Simulation summary

Cu on the Ni site at the Pnma NiSi(010)/Ta-terminated WC-type TaN(0001) coincidence interface, area per solute 1.42 nm², supercell with 5:19 surface cells, rotation angle 7.4°, in-plane strains in TaN of 3.5% and -3% | r²SCAN (remark: not checked against measurements; an idealized interface, with no sites tried inside the TaN; the host has moments that may be an artifact; the conductor would break within itself first) | free-surface segregation energy from a substitutional site in bulk NiSi (negative if bound) (solute on the TaN fracture surface): -0.31 eV